Calculated properties

Crystal; System; Functional; Remark; Oxygen–gallium bond length [angstrom]; Surface–adsorbate O–B bond length [angstrom]
clean β-Ga₂O₃(010) slab; "surface O atom (bonded to 2 Ga, and to B of the adsorbate; 0.2 Å above the adsorbate-free surface's top heavy atom) beside reacted BCl3 (split into BCl2 (on Ga and O) and Cl (on Ga)), at a coverage of 0.73/nm²"; r2SCAN+rVV10; "the surface is metastable, as it has a lower form; other products may be lower"; 1.95; 1.49